| Crystal | Symmetry | Case | Method | Remark | Highest Γ-point phonon frequency [cm⁻¹] |
|---|---|---|---|---|---|
| SnGeSi4 | I-4m2 | - | GAM | without LO-TO splitting | 462 |
| cubic BaMgZnAl | F-43m | P = 1.5 GPa | DFT-r2SCAN | without LO-TO splitting | 200 |
| monoclinic Bi2Sb2SSeTe4 | Cm | +1% uniaxial strain parallel to [001] | r2SCAN+D3(BJ) | without LO-TO splitting | 218 |
| orthorhombic MoCoRh5Al | Pmmm | - | DFT-r2SCAN | without LO-TO splitting | 293 |